alpha-Sn (space group Fd-3m), (001) surface, 8.2 Å film, hydrogen-capped by PBEsol+D3 → VBM depth below vacuum 4.98 eV
Ti3NbAl2C2 (space group P3m1), neutral Al vacancy (next to 6 Al, 3 Nb and 3 Ti), 32-atom cell, from the pure elements by r2SCAN (remark: doubtful: it includes the strain energy of another functional's geometry) → E_f 3.30 eV
IrRu2Fe6Ni3 (space group Cmmm) by PBE (remark: doubtful: it includes the strain energy of another functional's geometry) → formation energy per atom 0.13 eV/atom
(110) CuAu-type NiPt surface, film 11.5 angstroms in thickness by PBE → E_vac − EF 5.28 eV
SrGeTeS6 (space group P312), (11-20) surface, 6.3 Å film by r2SCAN (remark: doubtful: the cells may differ in a second way, such as a distortion that only some of them made, so their differences needn't come from the stated change) → electron affinity (EA) 4.57 eV
tetragonal Si3C2Ge (space group I-4m2, No. 119) by PET-OMAD-S (machine-learned potential) → lowest zone-center optical phonon frequency (negative if imaginary) 144.7 1/cm
orthorhombic MgZn2O3 (space group Pmm2, No. 25), neutral zinc vacancy (site 1 of 3), calculated in a cell of 24 atoms by PBEsol → net magnetic moment of the simulation cell (spin only) 1.989 μB, maximum spin magnetic moment on a single atom 0.311 μB
wolframite InTaO4, neutral copper at an interstitial site, calculated in a cell of 24 atoms by r2SCAN → maximum host-atom displacement 0.212 angstrom
MnAuSb (space group F-43m), Cr substituting for Mn, 1 in 8 by PBEsol (remark: not the ground state) → DOS near EF (about ±0.4 eV) 0.509 states/eV per atom, spin polarization around the Fermi energy -24.10 %, net magnetic moment of the simulation cell (spin only) 36.69 μB, maximum spin magnetic moment on a single atom 4.117 μB
HfO2 (space group P42/nmc), (101) surface, 11.7 Å film by HSE06@PBE → electron affinity (EA) 1.93 eV [measured: HfO2 (phase not stated): electron affinity = 2.5 eV]
(11-20) rhombohedral CSi3 surface (space group R3m, No. 160), film 10.0 angstroms in thickness by PBEsol → DOS near EF (about ±0.2 eV) 0.305 states/eV per atom
tetragonal Ba2F2BrCl (space group P4mm, No. 99), oxygen-on-chlorine substitution, 1 of 4 replaced by r2SCAN (remark: doubtful: it includes the strain energy of another functional's geometry) → energy of substitution 2.66 eV
LiSiNO (space group Pca21) by HSE06@PBE → computed direct band gap 6.857 eV
GeSi2N4 (space group Imma), neutral H interstitial, 28-atom cell, from the pure elements by LDA (remark: doubtful: it includes the strain energy of another functional's geometry) → E_f 2.18 eV
β-CsCl, potassium-on-cesium substitution, 1 of 16 replaced by r2SCAN+rVV10 (remark: doubtful: it includes the strain energy of another functional's geometry) → energy of substitution 0.19 eV
triclinic Si (space group P-1, No. 2), substitutional tin (site 2 of 4), 1 of 32 replaced by GFN1-xTB (tight binding) → computed width of the largest electronic gap close to EF 0.439 eV, computed energy separation between the highest filled and lowest empty states 0.439 eV [measured: undoped Si (crystalline, Fd-3m): band gap = 1.1 eV]
YScO3 (space group R32), F substituting for O (site 1 of 2), 1 in 18 by PBEsol → net magnetic moment of the simulation cell (spin only) 0.970 μB, maximum spin magnetic moment on a single atom 0.151 μB
defect chalcopyrite CdGa2Te4 (space group I-4), neutral Cd vacancy, 35-atom cell by HSE06 → net magnetic moment of the simulation cell (spin only) 2 μB, maximum spin magnetic moment on a single atom 0.217 μB
(001) cubic In2PAs surface (space group P213, No. 198), film 3.7 angstroms in thickness by PBE → computed electronic band gap 1.78 eV
(010) monoclinic GeSiN2O surface (space group Cc, No. 9), film 11.3 angstroms in thickness by PBEsol → computed direct band gap 2.503 eV
(010) monoclinic AlIn5As6 surface (space group Cm, No. 8), film 12.7 angstroms in thickness by RPBE (remark: doubtful: it includes the strain energy of another functional's geometry) → specific surface energy 0.35 J/m2
monoclinic Th2SeS5 (space group Pm, No. 6), atomically thin sheet, 2L by r2SCAN+rVV10 (remark: doubtful) → electron effective mass m* 0.38 m_0
(111) cubic PdAl2 surface (space group Fm-3m, No. 225), film 10.3 angstroms in thickness by LDA (VWN) (remark: doubtful) → DOS near EF (about ±0.2 eV) 0.478 states/eV per atom
orthorhombic GeSi3 (space group Pmn21, No. 31) by PBE → computed direct band gap 0.676 eV
(11-20) hexagonal close-packed Ru surface, film 6.8 angstroms in thickness by PBE → specific surface energy 3.35 J/m2
rhombohedral GeSi9 (space group R3m, No. 160), neutral germanium vacancy, calculated in a cell of 40 atoms by LDA → maximum spin magnetic moment on a single atom 0.000 μB
monoclinic BaTiO3 (space group Pm, No. 6), neutral oxygen vacancy (next to 2 Ti), calculated in a cell of 30 atoms by PBE → net magnetic moment of the simulation cell (spin only) 0.000 μB, maximum spin magnetic moment on a single atom 0.000 μB
(11-20) rhombohedral Nb2CN surface (space group R-3m, No. 166), film 6.3 angstroms in thickness by PBEsol → DOS near EF (about ±0.2 eV) 0.561 states/eV per atom
W3MoS4Se4 (space group Pm), neutral Se-on-W antisite (site 1 of 3), 24-atom cell by r2SCANh → computed energy separation between the highest filled and lowest empty states 0.490 eV
hexagonal WMoN2 (space group P63/mmc, No. 194) by PBE (remark: without LO-TO splitting) → top zone-centre optical mode 613 1/cm
(11-20) rhombohedral In4GaSb5 surface (space group R3m, No. 160), film 9.1 angstroms in thickness by PET-OMAD-S (machine-learned potential) → specific surface energy 0.42 J/m2
monoclinic Ga4TeSe2S (space group Cm, No. 8) by rVV10 → electron effective mass m* 0.11 m_0